{"compound": "WMoN2", "space_group": "Pmm2", "system": "(110) surface, 7.0 Å film", "method": "DFT (r2SCAN)", "specific surface energy [J m-2]": 1.79}
{"compound": "(11-20) InGa2ScN4 surface", "space_group": "P3m1, no. 156", "system": "8.4 Å film", "method": "DFT-PBEsol", "electron affinity [eV]": 3.62}
{"compound": "(110) zincblende boron antimonide surface", "system": "7.4 Å film", "method": "DFT-PBEsol", "electron affinity [eV]": 4.66}
{"compound": "CdZn5S6", "space_group": "P3m1, no. 156", "system": "neutral S-site vacancy (site 5 of 6), 36-atom cell, from the pure elements", "method": "PBE+D3", "remark": "doubtful: it includes the strain energy of another functional's geometry", "E_f [eV]": 3.76}
{"compound": "Fe3Ga", "system": "thin (111)-oriented layer, about 8 Å thick, with Ni for the outermost Fe", "method": "DFT-PBE", "DOS within ~0.2 eV of E_F [states/eV per atom]": 0.743, "spin polarization near the Fermi level [%]": -53.96, "highest spin moment of any atom [μB]": 2.473}
{"compound": "(010) LaY3O6 surface", "space_group": "Cm, no. 8", "system": "7.3 Å film", "method": "DFT-PBE", "calculated smallest direct gap [eV]": 2.761}
{"compound": "Zr2Sn2S3Se5", "space_group": "P1, no. 1", "method": "PBE+D3(BJ)", "lattice parameter along the a axis [Å]": 3.739, "b-axis length [Å]": 6.470, "length of lattice vector c [Å]": 12.48}
{"compound": "zinc-blende ZnSe", "space_group": "F-43m", "system": "(110) surface, 8.0 Å film", "measured": "bulk ZnSe (F-43m): band gap 2.58 eV (298 K, direct)", "method": "DFT-PBEsol", "calculated band gap [eV]": 1.90}
{"compound": "(110) Ni2GeSi surface", "space_group": "Pmm2, no. 25", "system": "6.8 Å film", "method": "MACE-MPA-0 (machine-learned potential)", "specific surface energy [J m-2]": 0.83}
{"compound": "rutile germanium oxide", "system": "neutral Ge-site vacancy, 24-atom cell", "method": "DFT-PBEsol", "remark": "doubtful: the moment doesn't fit the electron count, so bands are partly filled on this k-mesh", "total magnetization of the cell [μB]": 3.657, "highest spin moment of any atom [μB]": 0.495}
{"compound": "(100) Mg4CdS5 surface", "space_group": "I-4m2, no. 119", "system": "6.0 Å film", "method": "DFT-PBEsol", "ionization potential [eV]": 6.01}
{"compound": "IrInBi", "space_group": "F-43m, no. 216", "system": "Sb dopant on a Bi site, 1 in 8", "method": "DFT (LDA)", "lattice parameter along the a axis [Å]": 6.433, "average nearest-neighbor distance at the 4-coordinate dopant site [Å]": 2.704, "lattice volume change on a per-atom basis [%]": -0.735}